DFT results

a-SiO2 with a surface OH coverage of 4.1 per nm², reaction O-H* + Hf(NMe2)4 → O-Hf(NMe2)3* + HNMe2 (Hf(NMe2)4 = tetrakis(dimethylamido)hafnium) at a full inhibitor layer of methanesulfonic acid (bound by MeSO3H + OH* → CH3SO3* + H2O; 3.4 per nm²), less one molecule per cell,, A = 1.45 nm², P = 10 Pa; transition-state theory on optB88-vdW//r2SCAN+rVV10 (remark: not checked against measurements; an unconfirmed saddle; one patch of a glass that a learned potential made; the slab has a lower form; with estimated vibrations); log10 of the net rate per site in s⁻¹ at 150 °C, ignoring competing reactions 4.1; log10 of the net rate per site in s⁻¹ at 250 °C, ignoring competing reactions 3.5; log10 of the net rate per site in s⁻¹ at 350 °C, ignoring competing reactions 2.2
amorphous Si3N4 with 4.3 NH2 and 4.3 NH per nm², reaction phenol → OPh* + H* (by O-H scission, opening one of the surface's Si-N bonds), 1.16 nm² cell, gas at 10 Pa; transition-state theory on ωB97M-V//r2SCAN+rVV10 (remark: r2SCAN+rVV10 missed its lab check on sticking probabilities; its edge-sharing tetrahedra may be unusually reactive; one patch of a glass that a learned potential made; the product can fall back, so it assumes a further step that takes 1 s; the slab has a lower form); log10 of the net rate per site in s⁻¹ at 150 °C, ignoring competing reactions -3.8; log10 of the net rate per site in s⁻¹ at 250 °C, ignoring competing reactions -3.3; log10 of the net rate per site in s⁻¹ at 350 °C, ignoring competing reactions -3.0; log10 of the net rate per site in s⁻¹ at 450 °C, ignoring competing reactions -3.8
a-Al2O3 with a surface OH coverage of 7.2 per nm², reaction O-[C3H9Si]* + MoO2Cl2 → O-MoO2Cl* + [C3H9Si]Cl at a full inhibitor layer of hexamethyldisilazane (bound by SiMe3(NHSiMe3) + H* → SiC3H9* + SiC3H11N; 2.7 per nm²), less one molecule per cell,, A = 1.11 nm², P = 10 Pa; transition-state theory on optB88-vdW//r2SCAN+rVV10 (remark: not checked against measurements; one patch of a glass that a learned potential made; the slab has a lower form; with estimated vibrations); log10 of the net rate per site in s⁻¹ at 250 °C, ignoring competing reactions -3.5; log10 of the net rate per site in s⁻¹ at 400 °C, ignoring competing reactions -3.2; log10 of the net rate per site in s⁻¹ at 550 °C, ignoring competing reactions -2.9
bare TiN(100) slab, reaction [C6H5N]H* + WF6 → [C6H5N]WF5* + HF at a full inhibitor layer of aniline (bound by aniline → C6H6N* + ½ H2; 4.5 per nm²), less one molecule per cell,, A = 1.78 nm², P = 10 Pa; transition-state theory on optB88-vdW//r2SCAN+rVV10 (remark: not checked against measurements; from a constrained structure, not a true saddle; the adsorbed precursor is ionized, so this holds only at about one per cell; the top may be a constrained point on the way into the layer; with estimated vibrations); log10 of the net rate per site in s⁻¹ at 250 °C, ignoring competing reactions 2.6; log10 of the net rate per site in s⁻¹ at 400 °C, ignoring competing reactions 1.8; log10 of the net rate per site in s⁻¹ at 550 °C, ignoring competing reactions 1.4
W(110) (clean surface), reaction TaCl5 → TaCl4* + Cl* at a full inhibitor layer of aniline (bound by aniline → C6H6N* + ½ H2; 2.0 per nm²), less one molecule per cell,, A = 1.48 nm², P = 10 Pa; transition-state theory on optB88-vdW//r2SCAN+rVV10 (remark: not checked against measurements; the inhibitors move aside, over an unknown barrier; the product can fall back, so it assumes a further step that takes 1 s; with estimated vibrations); log10 of the net rate per site in s⁻¹ at 250 °C, ignoring competing reactions -0.3; log10 of the net rate per site in s⁻¹ at 400 °C, ignoring competing reactions -0.2; log10 of the net rate per site in s⁻¹ at 550 °C, ignoring competing reactions -0.2
Ru(0001) (clean surface), reaction MoCl5 → MoCl4* + Cl* at a full inhibitor layer of acetic acid (bound by AcOH → C2H3O2* + ½ H2; 7.6 per nm²), A = 1.57 nm², P = 10 Pa; transition-state theory on r2SCAN+rVV10 (remark: not checked against measurements; a product has no bond to the surface, and might desorb; each molecule is taken to wait as the bound ion; the adsorbed precursor is ionized, so this holds only at about one per cell; the inhibitors move aside, over an unknown barrier; the product can fall back, so it assumes a further step that takes 1 s; with estimated vibrations); log10 of the net rate per site in s⁻¹ at 250 °C, ignoring competing reactions -12.9; log10 of the net rate per site in s⁻¹ at 400 °C, ignoring competing reactions -11.7; log10 of the net rate per site in s⁻¹ at 550 °C, ignoring competing reactions -12.1
a-HfO2 with a surface OH coverage of 6.7 per nm², reaction O-H* + HfCp(NMe2)3 → O-Hf(C5H5)(NMe2)2* + HNMe2 (HfCp(NMe2)3 = (cyclopentadienyl)tris(dimethylamido)hafnium) at a full inhibitor layer of trimethoxy(propyl)silane (bound by Si(nPr)(OMe)3 + H* → SiC5H13O2* + CH4O; 2.5 per nm²), A = 1.19 nm², P = 10 Pa; transition-state theory on ωB97M-V//r2SCAN+rVV10 (remark: not checked against measurements; from a constrained structure, not a true saddle; one patch of a glass that a learned potential made; the final products' energy is unknown; with estimated vibrations); log10 of the net rate per site in s⁻¹ at 150 °C, ignoring competing reactions -45.8; log10 of the net rate per site in s⁻¹ at 250 °C, ignoring competing reactions -38.4; log10 of the net rate per site in s⁻¹ at 350 °C, ignoring competing reactions -33.4
Mo(110) (clean surface), reaction Hf(NMe2)4 → C8H23HfN4* + H* (by C-H scission; Hf(NMe2)4 = tetrakis(dimethylamido)hafnium) at a full inhibitor layer of acetic acid (bound by AcOH → C2H3O* + O* + ½ H2; 3.9 per nm²), less one molecule per cell,, A = 1.54 nm², P = 10 Pa; transition-state theory on r2SCAN+rVV10 (remark: not checked against measurements; an unconfirmed saddle; assumes that the H is carried off; with estimated vibrations); log10 of the net rate per site in s⁻¹ at 150 °C, ignoring competing reactions 4.1; log10 of the net rate per site in s⁻¹ at 250 °C, ignoring competing reactions 4.1; log10 of the net rate per site in s⁻¹ at 350 °C, ignoring competing reactions 4.0
Cu(111) (clean surface), reaction SiMe2(nOct)(NMe2) → C12H28NSi* + H* (by C-H scission; SiMe2(nOct)(NMe2) = (dimethylamino)dimethyl(octyl)silane), A = 1.48 nm², P = 10 Pa; transition-state theory on optB88-vdW//r2SCAN+rVV10 (remark: r2SCAN+rVV10 missed its lab check on sticking probabilities; assumes that the H is carried off; crowded by its periodic images); log10 of the net rate per site in s⁻¹ at 150 °C, ignoring competing reactions -2.8; log10 of the net rate per site in s⁻¹ at 250 °C, ignoring competing reactions -0.5; log10 of the net rate per site in s⁻¹ at 350 °C, ignoring competing reactions -1.0; log10 of the net rate per site in s⁻¹ at 450 °C, ignoring competing reactions -1.4